When an isolated sheet of CoBrCl is calculated with PBE+U, the largest spin moment on one atom is 2.710 μB.